Computed values

Formula & Space group & System & Theory & Remark & Result \\
\hline
tantalum monophosphide & I4$_1$md & (001) plane strained biaxially by -0.8% & r2SCAN+SOC & - & total energy per atom referenced to zero strain 2.644 meV atom⁻¹; half-trace of the in-plane stress tensor (compression negative) -3.408 GPa \\
AlBN2 & Cm & +1% biaxial strain in the (100) plane, other dimensions held & DFT-LDA & - & total energy per atom referenced to zero strain 4.120 meV atom⁻¹; half-trace of the in-plane stress tensor (compression negative) 7.332 GPa \\
TiMoGeC$_3$ & P3m1 & (0001) plane strained biaxially by -0.8% & HISS & - & total energy per atom referenced to zero strain 2.411 meV atom⁻¹; half-trace of the in-plane stress tensor (compression negative) -3.867 GPa \\
InAl$_3$SbAs$_3$ & P3m1 & +3% (10$\bar{1}$0) biaxial strain, out-of-plane dimension fixed & GGA-PBEsol & - & total energy per atom referenced to zero strain 20.19 meV atom⁻¹; half-trace of the in-plane stress tensor (compression negative) 3.907 GPa \\
SnSi$_5$ & I$\bar{4}$m2 & +1.5% uniaxial deformation along [001] & GFN1-xTB (tight binding) & - & total energy per atom referenced to zero strain 1.289 meV atom⁻¹; tension-positive uniaxial stress 1.201 GPa \\
Ba3Lu4O9 & R3 & +0.75% shear strain between [1-100] and [0001] & r²SCAN & - & total energy per atom referenced to zero strain 0.126 meV atom⁻¹; tangential stress 0.334 GPa \\
Hf$_2$GeN & P6$_3$/mmc & (0001) plane strained biaxially by +2.4% & HSE & doubtful & total energy per atom referenced to zero strain 13.36 meV atom⁻¹ \\
Al$_3$BP$_3$As & Pmm2 & +1.5% (001) biaxial strain, out-of-plane dimension fixed & r²SCAN & - & total energy per atom referenced to zero strain 5.474 meV atom⁻¹; half-trace of the in-plane stress tensor (compression negative) 3.035 GPa \\
Ba$_2$ScO$_3$F & P4/nmm & -2.4% uniaxial deformation along [001] & PET-OMat-S (machine-learned potential) & - & total energy per atom referenced to zero strain 2.777 meV atom⁻¹; tension-positive uniaxial stress -2.203 GPa \\
magnesium carbodiimide & P6$_3$/mmc & +2.25% [1$\bar{1}$00]/[11$\bar{2}$0] shear strain & PET-MAD-S 1.6 (machine-learned potential) & - & total energy per atom referenced to zero strain 0.899 meV atom⁻¹; tangential stress 1.194 GPa \\
A-lanthanum sesquioxide & - & -1.5% uniaxial deformation along [1$\bar{1}$00] & r²SCAN & - & total energy per atom referenced to zero strain 1.074 meV atom⁻¹; tension-positive uniaxial stress -1.405 GPa \\
β-gallium mononitride & - & (110) plane strained biaxially by +1.2% & r²SCAN & - & total energy per atom referenced to zero strain 4.303 meV atom⁻¹; half-trace of the in-plane stress tensor (compression negative) 4.985 GPa \\
diindium pentatelluride & C2/m & uniaxially strained by +2.25% along [010], zero transverse strain & rVV10 & - & total energy per atom referenced to zero strain 2.988 meV atom⁻¹; tension-positive uniaxial stress 1.171 GPa \\
LuTaO4 & P2/c & +2.4% uniaxial strain along [010] & PET-MAD-S 1.6 (machine-learned potential) & - & total energy per atom referenced to zero strain 2.244 meV atom⁻¹; tension-positive uniaxial stress 2.225 GPa \\
Bi$_2$CeLi$_3$ & #164 & (10$\bar{1}$0)-plane biaxial strain: -1.5% & PET-OMat-S (machine-learned potential) & - & total energy per atom referenced to zero strain 2.571 meV atom⁻¹; half-trace of the in-plane stress tensor (compression negative) -1.142 GPa \\
Sn3SeS5 & R3 & -2.25% uniaxial strain along [11-20], other dimensions held & rVV10 & - & total energy per atom referenced to zero strain 4.413 meV atom⁻¹; tension-positive uniaxial stress -2.659 GPa \\
ScSnIO$_6$ & P312 & (0001) plane strained biaxially by -1.2% & PET-OMat-S (machine-learned potential) & - & total energy per atom referenced to zero strain 3.030 meV atom⁻¹; half-trace of the in-plane stress tensor (compression negative) -2.769 GPa \\
BeZnGe2As4 & I-4 & +2.25% shear strain between [100] and [001] & r²SCAN & - & total energy per atom referenced to zero strain 2.112 meV atom⁻¹; tangential stress 1.424 GPa \\
zinc-blende magnesium selenide & - & -2.25% (110) biaxial strain, out-of-plane dimension fixed & PET-MAD-S 1.6 (machine-learned potential) & - & total energy per atom referenced to zero strain 9.461 meV atom⁻¹; half-trace of the in-plane stress tensor (compression negative) -2.623 GPa \\
gallium sesquitelluride & I4$_1$md & (001) plane strained biaxially by +0.75% & GGA-PBEsol & - & total energy per atom referenced to zero strain 0.687 meV atom⁻¹; half-trace of the in-plane stress tensor (compression negative) 0.419 GPa \\
Ni5Al3 & Cmmm & +2% biaxial strain in the (100) plane & EAM (force field) & doubtful: it relaxed to a cell whose proportions differ from the given one's by over 8% & total energy per atom referenced to zero strain 1.730 meV atom⁻¹; half-trace of the in-plane stress tensor (compression negative) 0.959 GPa \\
Mg$_2$GaPN$_4$ & Pmn2$_1$ & +1.6% (001) biaxial strain, out-of-plane dimension fixed & r2SCAN+D3(BJ) & - & total energy per atom referenced to zero strain 7.190 meV atom⁻¹; half-trace of the in-plane stress tensor (compression negative) 6.387 GPa \\
ordered Ge$_{0.125}$Si$_{0.875}$ & P$\bar{4}$m2 & -1.5% uniaxial deformation along [001] & GGA-PBEsol & - & total energy per atom referenced to zero strain 1.663 meV atom⁻¹; tension-positive uniaxial stress -1.723 GPa \\
1T-titanium disulphide & - & +1% uniaxial deformation along [11$\bar{2}$0] & r2SCAN+D3(BJ) & - & total energy per atom referenced to zero strain 0.857 meV atom⁻¹; tension-positive uniaxial stress 1.458 GPa \\
hcp elemental magnesium & P6$_3$/mmc & uniaxially strained by -3.6% along [11$\bar{2}$0], zero transverse strain & GGA-PBEsol & doubtful & total energy per atom referenced to zero strain 6.200 meV atom⁻¹ \\
BaSrMgB2S6 & Cm & +2% biaxial strain in the (100) plane & r²SCAN & - & total energy per atom referenced to zero strain 5.729 meV atom⁻¹; half-trace of the in-plane stress tensor (compression negative) 2.015 GPa \\
InAl$_4$SbAs$_4$ & R3m & (11$\bar{2}$0) plane strained biaxially by -0.5% & PET-OMAD-S (machine-learned potential) & - & total energy per atom referenced to zero strain 0.505 meV atom⁻¹; half-trace of the in-plane stress tensor (compression negative) -0.621 GPa \\
GeSi$_5$ & Imm2 & +3% uniaxial deformation along [001] & MACE-MPA-0 (machine-learned potential) & - & total energy per atom referenced to zero strain 5.039 meV atom⁻¹; tension-positive uniaxial stress 2.697 GPa \\
MgSc$_2$Pd$_3$ & P4/mmm & +1.2% uniaxial deformation along [110] & mBEEF & - & total energy per atom referenced to zero strain 1.049 meV atom⁻¹; tension-positive uniaxial stress 1.723 GPa \\
WPtCu & P4/nmm & +1% biaxial strain in the (110) plane & MACE-MPA-0 (machine-learned potential) & - & total energy per atom referenced to zero strain 2.081 meV atom⁻¹; half-trace of the in-plane stress tensor (compression negative) 2.212 GPa \\
yttrium oxytelluride & I4/mmm & +0.8% uniaxial deformation along [100] & SevenNet-l3i5 (machine-learned potential) & - & total energy per atom referenced to zero strain 0.506 meV atom⁻¹; tension-positive uniaxial stress 1.037 GPa \\
AlB2N3 & Cm & +1% biaxial strain in the (001) plane & r2SCAN+rVV10 & - & total energy per atom referenced to zero strain 2.720 meV atom⁻¹; half-trace of the in-plane stress tensor (compression negative) 5.394 GPa \\